Computed values

We ran EAM (force field) on orthorhombic AgCu6 (Immm) and found that its mean atomic volume is 12.7 Å3/atom.
We ran v2-sregTM on a neutral Ni-on-Zr antisite in ZrNiInSe3 (Cmcm) (36-atom cell) and found that its density of electronic states g(E) within roughly 0.4 eV on either side of the Fermi level is 0.629 states/eV per atom.
We ran GW (G0W0@PBE) on monoclinic CaGeO3 (calcium metagermanate) (C2/c) and found that its calculated maximum bandgap in the neighbourhood of the Fermi energy is 5.350 eV and its calculated energy gap between occupied and unoccupied states is 5.350 eV.
When the orthorhombic YTaN2O(0 1 0) surface (Pmc21) (12.2-Å-thick slab) is calculated with HISS+SOC, the ionisation energy is 6.14 eV.
We ran SOGGA11 on trigonal Ta4V5WC5 (P3m1) and found that its density of electronic states g(E) within roughly 0.4 eV on either side of the Fermi level is 0.478 states/eV per atom.
We ran hybrid DFT (HSE06) on Cd incorporated on the Ag sublattice (site 2 of 2) in tetragonal MgAg2AsS4 (I-4) (site fraction 1/8) and found that its substitution energy E_sub is -1.44 eV.
When neutral Ta on the Mo site (next to 8 Mo) in cubic Ta3Mo5 (Im-3m) (32-atom simulation cell) is calculated with DFT (r2SCAN), the average outward breathing displacement of the defect's nearest neighbours is 0.025 Å and the maximum displacement of a host atom from its unrelaxed position is 0.025 Å.
We ran DFT-PBEsol on a neutral N vacancy (site 2 of 3) in anti-B-sesquioxide-type Mg3N2 (C2/m) (45-atom cell) (remark: doubtful) and found that its M_tot per cell is 0.260 Bohr magnetons and its largest local magnetic moment (spin contribution) is 0.015 Bohr magnetons.
We ran r²SCAN+D4 on the (11-20) surface of AgTlO2 (R-3m) (3.4 Å film) and found that its ionisation energy is 5.67 eV.
We ran MS1 on Bi substituting for Sn in Ga2SnI6 (R3) (1 in 4) and found that its calculated maximum bandgap in the neighbourhood of the Fermi energy is 1.797 eV and its calculated energy gap between occupied and unoccupied states is 0.000 eV.
We ran BEEF-vdW on tetragonal UCu2Ge2 (I4/mmm) and found that its density of electronic states g(E) within roughly 0.2 eV on either side of the Fermi level is 0.958 states/eV per atom, its spin polarization around the Fermi energy is 76.49 % and its largest local magnetic moment (spin contribution) is 2.407 Bohr magnetons. In the lab, it shows an ordered moment of 1.6 μB (ThCr2Si2 type, for U).
We ran hybrid DFT (HSE06) on a neutral Al vacancy (next to 5 Ni and 3 Ru) in trigonal RuNi2Al3 (P-3m1) (36-atom simulation cell) and found that its density of electronic states g(E) within roughly 0.4 eV on either side of the Fermi level is 0.375 states/eV per atom.